Simulation summary

At the PBEsol+SOC level, Mo substituting for Cd in Cu2CdSnTe4 (space group I-42m) (1 in 4) (remark: doubtful: the moment doesn't fit the electron count, so bands are partly filled on this k-mesh) shows a total spin magnetic moment of the cell of 1.241 Bohr magnetons, a maximum site-projected spin moment of 0.884 Bohr magnetons and a largest orbital moment magnitude on any atom of 0.028 Bohr magnetons.
According to DFT-r2SCAN, Fe at the Zn position (next to 1 Se and 3 Te) in MgZn3Se2Te2 (space group P3m1) (1 in 12) has a total spin magnetic moment of the cell of 4 Bohr magnetons and a maximum site-projected spin moment of 3.400 Bohr magnetons.